Simulation summary

the layered Ruddlesden-Popper perovskite Sr₅Ti₄O₁₃ ((001) film clamped to the lattice of SrMoO3, space group Cmc21, the ideal Ruddlesden-Popper cell's axes a ≤ b, single domain at 0 K and fixed strain) was studied in r2SCAN+rVV10 with PBEsol's Born charges and ε∞ (remark: this method missed its lab check; the cell is polar, so this may be a frozen ferroelectric's response), where its average static dielectric constant equals 79.8, its static dielectric constant perpendicular to the film equals 36.0, its static ε_r (E ∥ a) equals 102, its static κ along the b axis equals 102 and its zero-frequency relative permittivity for E ∥ c equals 36.0.

the layered Ruddlesden-Popper perovskite Sr₃Ti₂O₇ ((001) film clamped to the lattice of SrVO3, space group Ccce, the ideal Ruddlesden-Popper cell's axes a ≤ b, single domain at 0 K and fixed strain) was studied in r2SCAN+rVV10 with PBEsol's Born charges and ε∞ (remark: this method missed its lab check), where its average static dielectric constant equals 53.7, its static dielectric constant perpendicular to the film equals 34.1, its static ε_r (E ∥ a) equals 63.6, its static κ along the b axis equals 63.6 and its zero-frequency relative permittivity for E ∥ c equals 34.1.

Si-substituted rutile TiO₂ (1 Si_Ti per 8-f.u. cell) (single-domain (101) layer strained to match SnO₂ in plane, P1 symmetry, axes labeled as in ideal rutile, cell shape and volume fixed, T = 0 K) was studied in r2SCAN+rVV10 with PBEsol's Born charges and ε∞ (remark: this method missed its lab check; the cell is polar, so this may be a frozen ferroelectric's response; undoped rutile TiO2 comes out much too soft), where its average static dielectric constant equals 81.7, its static dielectric constant perpendicular to the film equals 54.4, its static ε_r (E ∥ a) equals 80.5, its static κ along the b axis equals 83.3 and its zero-frequency relative permittivity for E ∥ c equals 81.3.

Within LDA, the P21/c monoclinic phase of ZrO₂ with Al dopants on 3.12% of cation sites and Ta co-dopants on 3.12% (zero stress, one Zr₃₀AlTaO₆₄ special quasirandom structure (SQS)) is found to have a mean static relative permittivity at constant strain of 19.7, a lowest principal static κ at fixed strain of 16.1, an ε_2^S (static, ε_1^S ≤ ε_2^S ≤ ε_3^S, principal values) of 20.6 and a largest principal low-frequency dielectric constant, clamped (fixed strain) of 22.4.

ZrO₂ (Pca2₁) doped with Ti at 6.25% of the cation sublattice ((001) film, biaxial strain ε = +2%, one quasi-random cation arrangement in a Zr₃₀Ti₂O₆₄ cell) was studied in r²SCAN (remark: not checked against measurements), where its mean static relative permittivity at constant strain equals 31.4, its clamped out-of-plane dielectric constant of the film (static) equals 34.0, its mean optical dielectric constant equals 5.08, its static dielectric constant for E ∥ a (long axis), clamped cell equals 22.6, its κ along b (static, fixed strain) equals 37.7 and its static relative permittivity ε_r along the polar c-axis at constant strain equals 34.0.

TiO₂ (anatase) with mixed substitutional and interstitial Mg doping (1 in place of Ti and 1 interstitial per 16 f.u.) (lowest arrangement found, stress-free, space group Pmm2, the ideal anatase cell's axes a ≤ b, single domain at 0 K and fixed strain) was studied in r2SCAN+rVV10 with PBEsol's Born charges and ε∞ (remark: this method missed its lab check; the cell is polar, so this may be a frozen ferroelectric's response), where its average static dielectric constant equals 59.8, its static ε_r (E ∥ a) equals 85.7, its static κ along the b axis equals 69.4 and its zero-frequency relative permittivity for E ∥ c equals 24.2.

Within PBEsol, the P21/c monoclinic phase of HfO₂ with Y dopants on 9.38% of cation sites and P co-dopants on 9.38% (zero stress, one Hf₂₆Y₃P₃O₆₄ special quasirandom structure (SQS)) is found to have a mean static relative permittivity at constant strain of 18.2, a lowest principal static κ at fixed strain of 15.7, an ε_2^S (static, ε_1^S ≤ ε_2^S ≤ ε_3^S, principal values) of 16.5 and a largest principal low-frequency dielectric constant, clamped (fixed strain) of 22.4.

Within PBEsol, the tetragonal (P42/nmc) phase of HfO₂ doped with Y on 12.5% of cation sites, with 3.12% of the O sites vacant for charge compensation (Hf₂₈Y₄O₆₂ SQS supercell, one configuration, matched to the polar phase's (111) plane at +2% biaxial strain, own lowest-energy orientation) (remark: the same calculation in r2SCAN+rVV10 missed its lab check; the tetragonal cell is distorted, and is tetragonal only on average) is found to have a mean static relative permittivity at constant strain of 37.9, a static permittivity normal to the film at fixed strain, with its fourfold axis at about 55° to the film's normal of 28.9, a lowest principal static κ at fixed strain of 26.9, an ε_2^S (static, ε_1^S ≤ ε_2^S ≤ ε_3^S, principal values) of 34.2 and a largest principal low-frequency dielectric constant, clamped (fixed strain) of 52.6.

Within r2SCAN+rVV10 with PBEsol's Born charges and ε∞, Ba-doped SrTiO₃ perovskite (1 Ba replacing Sr per 4 f.u.) ((001) film clamped to the lattice of LaNiO3, space group Cmm2, pseudocubic axes a ≤ b, single domain at 0 K and fixed strain) (remark: this method missed its lab check; for one orientation of the dopants; the cell is polar, so this may be a frozen ferroelectric's response; omits the quantum motion that keeps real SrTiO3 non-polar) is found to have an average static dielectric constant of 57.6, a static dielectric constant perpendicular to the film of 34.5, a static ε_r (E ∥ a) of 63.3, a static κ along the b axis of 75.1 and a zero-frequency relative permittivity for E ∥ c of 34.5.

Within PBEsol, anatase TiO2 with 4 F for O and 1 Ti vacancy in 16 formula units (lowest arrangement found, stress-free, space group C2, the ideal anatase cell's axes a ≤ b, single domain at 0 K and fixed strain) (remark: the same calculation in r2SCAN+rVV10 missed its lab check) is found to have an average static dielectric constant of 50.2, a static ε_r (E ∥ a) of 62.6, a static κ along the b axis of 62.6 and a zero-frequency relative permittivity for E ∥ c of 25.5.

Within HSE06, N-substituted m-phase HfO₂ (P21/c) with an anion-site N fraction of 3.12% and a compensating O-vacancy fraction of 1.56% (Hf₃₂O₆₁N₂ supercell, zero stress) is found to have a mean static relative permittivity at constant strain of 17.0, a lowest principal static κ at fixed strain of 14.7, an ε_2^S (static, ε_1^S ≤ ε_2^S ≤ ε_3^S, principal values) of 17.6 and a largest principal low-frequency dielectric constant, clamped (fixed strain) of 18.6.

Within LDA, rutile-structured TiO₂ with Al-for-Ti and F-for-O substitutions (1 and 1, respectively, per 8-f.u. supercell) (pseudomorphic (110) film on SnO₂, lowest-energy arrangement identified, space group P1, parent rutile axes, a ≤ b, single-domain constant-strain response at 0 K) (remark: the same calculation in r2SCAN+rVV10 missed its lab check; the cell is polar, so this may be a frozen ferroelectric's response; undoped rutile TiO2 comes out much too soft) is found to have an average static dielectric constant of 51.2, a static dielectric constant perpendicular to the film of 37.1, a static ε_r (E ∥ a) of 58.5, a static κ along the b axis of 52.8 and a zero-frequency relative permittivity for E ∥ c of 42.3.

the tetragonal (P42/nmc) phase of Hf₀.₅Zr₀.₅O₂ doped with Nd on 12.5% of cation sites, with 3.12% of the O sites vacant for charge compensation (zero stress, one Hf₁₄Zr₁₄Nd₄O₆₂ special quasirandom structure (SQS)) was studied in LDA (remark: the same calculation in r2SCAN+rVV10 missed its lab check), where its mean static relative permittivity at constant strain equals 33.6, its lowest principal static κ at fixed strain equals 25.8, its ε_2^S (static, ε_1^S ≤ ε_2^S ≤ ε_3^S, principal values) equals 33.0 and its largest principal low-frequency dielectric constant, clamped (fixed strain) equals 41.9.

Within r²SCAN, monoclinic ZrO₂ of space group P21/c doped with Sc at a 12.5% cation-site fraction and F at a 6.25% anion-site fraction (zero stress, one Zr₂₈Sc₄O₆₀F₄ special quasirandom structure (SQS)) is found to have a mean static relative permittivity at constant strain of 19.0, a lowest principal static κ at fixed strain of 16.2, an ε_2^S (static, ε_1^S ≤ ε_2^S ≤ ε_3^S, principal values) of 20.0 and a largest principal low-frequency dielectric constant, clamped (fixed strain) of 20.6.

Within r2SCAN+rVV10, Pca2₁ HfO₂ with 3.12% Ca on cation sites, compensated by vacancies on 1.56% of O sites ((001) film, biaxial strain ε = -2%, one quasi-random cation arrangement in a Hf₃₁CaO₆₃ cell) (remark: not checked against measurements) is found to have a mean static relative permittivity at constant strain of 19.5, a clamped out-of-plane dielectric constant of the film (static) of 21.0, a mean optical dielectric constant of 4.69, a static dielectric constant for E ∥ a (long axis), clamped cell of 17.4, a κ along b (static, fixed strain) of 20.1 and a static relative permittivity ε_r along the polar c-axis at constant strain of 21.0.

Within r²SCAN, HfO₂ with the tetragonal P42/nmc structure (+3% biaxial strain relative to the polar phase's (011) plane, lowest-energy orientation for this phase) (remark: the same calculation in r2SCAN+rVV10 missed its lab check; the tetragonal cell is distorted, and is tetragonal only on average) is found to have a mean static relative permittivity at constant strain of 25.9, a strain-clamped static relative permittivity normal to the film, fourfold axis perpendicular to the film normal of 33.1, a lowest principal static κ at fixed strain of 18.6, an ε_2^S (static, ε_1^S ≤ ε_2^S ≤ ε_3^S, principal values) of 25.8 and a largest principal low-frequency dielectric constant, clamped (fixed strain) of 33.1.